DFT results

r2SCAN predicts that a free-standing 3.95 nm thick (111) film of Rh in Fm-3m (18 atomic layers) (remark: magnetic here, unlike the bulk, perhaps spuriously) has a relaxed interlayer spacing (layers 1 and 2 from the top) of 2.157 Å, a relaxed interlayer spacing (layers 2 and 3 from the top) of 2.180 Å and a relaxed interlayer spacing (layers 3 and 4 from the top) of 2.205 Å.